Simulation summary

formula  space group  system  method  remark  result
hydroxylated α-cristobalite SiO2(101) with 4.9 single silanols per nm²  -  etch step (*NH)3SiF + HCl(g) → (*NH)2SiClF + *NH2 (HCl breaking the Si-N back bond; NH in place of three of the site's O neighbours), 1.63 nm² cell  ωB97M-V//r²SCAN+rVV10 with a CCSD(T) cluster correction  r2SCAN+rVV10 missed its lab check on barriers; a higher saddle may lie on the way; the saddle covers only a later part of the step; the saddle covers only part of the step  reverse barrier from an intermediate 0.28 eV
Br substituting for one Mo atom at a depth of 1.5 Å in Si-terminated Mo3Si(110)  -  Br relaxes off the site  r²SCAN+rVV10 on rescaled rev-vdW-DF2 geometries  the same calculation in rev-vdW-DF2 missed its lab check on pure metals; metastable, as the impurity lies lower away from the site  Br-for-Mo substitutional energy with μ(Br) = E(HBr, gas) − ½E(H2, gas) and μ(Mo) = E(solid Mo) per atom 2.11 eV; E_seg (vs. equivalent site 4.1 Å deep, negative when this site is preferred) -2.99 eV
amorphous Si3N4 with 4.3 F and 4.3 NH per nm²  -  etch step (*N)3SiF + HF(g) → (*N)2SiF2 + *NH (HF breaking the Si-N back bond), at the Si that starts bonded to F at 1.58, N at 1.73, N at 1.77 and N at 1.80 Å, whose 1.80 Å bond breaks, 1.16 nm² cell  transition-state theory on r²SCAN+rVV10  this method missed its lab check on barriers; its edge-sharing tetrahedra may be unusually reactive; one patch of a glass that a learned potential made; one site of one small amorphous model; the surface is metastable, as it has a lower form  log base 10 of the number of barrier crossings per second per open site from the gas at 25 °C and 1 Torr -5.2; log base 10 of the number of barrier crossings per second per open site from the gas at 250 °C and 1 Torr -2.0; log base 10 of the number of barrier crossings per second per open site from the gas at 600 °C and 1 Torr -0.2; log10 of the forward rate constant (s⁻¹) at 25 °C, starting from the adsorbed reactant -3.4; log10 of the forward rate constant (s⁻¹) at 250 °C, starting from the adsorbed reactant 3.1; log10 of the forward rate constant (s⁻¹) at 600 °C, starting from the adsorbed reactant 6.6
splitting of CH3NH* into CH3* + NH* on the mixed hafnium/nitrogen-terminated HfN(100) surface  -  -  harmonic transition-state theory on optB88-vdW//rev-vdW-DF2  the same calculation in rev-vdW-DF2 missed its lab check on barriers; the program warned about an electronic state  log₁₀ of the forward rate constant kf (s⁻¹) at 200 °C -6.9; log₁₀ of the forward rate constant kf (s⁻¹) at 300 °C -3.3; log₁₀ of the forward rate constant kf (s⁻¹) at 400 °C -0.7; log10 kb (s⁻¹ per site, unit coverages) at 300 °C -7.9
gaseous AlH2(NHMe)  -  name: dihydrido(methylamido)aluminium  binary-encounter-Bethe (BEB) theory on Hartree-Fock orbitals with an ωB97M-V threshold  not checked against measurements  electron-impact ionization rate constant (Maxwellian EEDF, Te = 2 eV) 2.8e-16 m³/s; electron-impact ionization rate constant (Maxwellian EEDF, Te = 3 eV) 2.1e-15 m³/s; electron-impact ionization rate constant (Maxwellian EEDF, Te = 5 eV) 1.3e-14 m³/s; electron-impact ionization rate constant (Maxwellian EEDF, Te = 10 eV) 6.7e-14 m³/s
Ag_6 cluster on Ru(0001) with a 1/4 ML (2×2) O overlayer in hcp hollow sites  -  unreacted with the surface  r²SCAN+rVV10  this method missed its lab check; a larger cell may hold a lower, longer shape; the slab's magnetism may be an artefact  energy of the heaped or upright form less the flat-lying form 0.29 eV
monoclinic HfO2  -  indium–hydrogen complex (In(Hf)–H(i)), charge 0  r2SCAN  such values missed their lab check  initial-state O 1s core-level binding energy shift relative to the pristine crystal for an atom 3.3 Å from the defect center 0.14 eV; initial-state O 1s core-level binding energy shift relative to the pristine crystal for an atom 3.4 Å from the defect center -0.07 eV; initial-state O 1s core-level binding energy shift relative to the pristine crystal for an atom 3.6 Å from the defect center 0.00 eV; initial-state O 1s core-level binding energy shift relative to the pristine crystal for an atom 4.7 Å from the defect center 0.16 eV; initial-state O 1s core-level binding energy shift relative to the pristine crystal for an atom 4.8 Å from the defect center 0.14 eV; initial-state O 1s core-level binding energy shift relative to the pristine crystal for an atom 5.1 Å from the defect center 0.19 eV
low-density non-crystalline InGaZnO4 (mass density 4.75 g/cm³)  -  nearest metal to an H on metal at interstitial H (charge -1)  LAK ΔSCF on r²SCAN geometries  not checked against measurements; a learned potential made the glass; most sites include a lasting rearrangement of the glass; most sites probably have a lower form  intersite spread in the chemical shift of the Zn 2p photoelectron binding energy (1σ, restricted to the 7 sites where that atom is Zn) 0.45 eV
gas-phase dissociation ReO3(OMe)⁺ → ReO2(OMe)⁺ + O  -  -  ωB97M-V//ωB97X-D3(BJ)  not checked against measurements  energy of dissociation at 0 K 3.58 eV
NH2/NH-terminated a-Si3N4 (4.3 and 4.3 nm⁻², respectively) versus OH-terminated a-SiO2 (4.1 nm⁻²)  -  initial uptake of MoCl5 after the inhibitor acetylacetone (enol) (100 Pa; a layer with a one-molecule gap in each cell wherever it stays), precursor at 10 Pa  transition-state theory on rev-vdW-DF2//r²SCAN+rVV10 (no better than guessing on published processes)  this method missed its lab check on sticking probabilities; first steps on ideal surfaces, not a film's selectivity; one patch of a glass that a learned potential made; the slab has a lower form; this approach missed its lab check on selectivity; uptake on Si3N4 may be too high; uptake on SiO2 may be too low  log10(R_Si3N4/R_SiO2) for uptake at 250 °C 2.0; log10(R_Si3N4/R_SiO2) for uptake at 400 °C 2.0
Ag  Fm-3m, No. 225  exchange of a solute Si atom with a neighboring Ag vacancy, 2.9 Å jump with fractional vector 0, 0.5, 0.5  PBEsol  not checked against measurements  energy barrier Eb 0.43 eV
the aqueous cleavage of the In-P bond of InCl2(H2O)-PH2 (a cluster model of InP) by H3PO4  -  3 further explicit waters, etchant at 1 mol/L, a path on which the metal first binds the new group  ωB97M-V/C-PCM//B3LYP-D4  this method missed its lab check; the metal has fewer neighbors than in many solids, so may react far more easily than its film; the metal may hold too few waters; ωB97M-V's barriers on metals are below measured ones  activation free energy at 25 °C (largest rise from the reactants or any earlier minimum) 64.9 kJ mol⁻¹; lg(k/s⁻¹) per bond from Eyring theory at 25 °C and c(etchant) = 1 mol/L 1.4
the Σ59 (553)[1-10] symmetric tilt grain boundary in fcc Cu  -  -  PBEsol  not checked against measurements  W_sep 2.72 J/m²
Si0.5Ge0.5(100)-(2×1), with one Cl on each dimer atom  -  reaction AsH3 → AsH2* + H*, 1.22 nm² cell  ωB97M-V//r²SCAN+rVV10  r2SCAN+rVV10 missed its lab check on barriers; one random arrangement of the alloy  ΔE‡ (from the adsorbed state) 1.82 eV; apparent activation energy relative to the separated reactants 1.65 eV
amorphous W39Si23N38 with one W atom replaced by Mo  -  mean over sites  PBEsol on r²SCAN geometries  not checked against measurements; a learned potential made the glass  substitutional energy with respect to bulk molybdenum and bulk tungsten -0.33 eV
Si(111), with one H on each top Si atom  -  etch step (*Si)GeF3 + HF(g) → *SiH + GeF4(g) (HF breaking the last Ge-Si back bond), 1.15 nm² cell  r²SCAN+rVV10  -  difference in outward supercell dipole between the transition state and the starting surface (TS minus surface) -0.04 e Å; q_Hirshfeld(reacting Si, TS) 0.03 e; q_Hirshfeld(reacting Ge, TS) 0.59 e; q_Hirshfeld(reacting F, TS) -0.18 e; q_Hirshfeld(reacting H, TS) 0.02 e; post-reaction outward dipole of the simulation cell minus that of the pre-reaction surface (any gas-phase product excluded) 0.58 e Å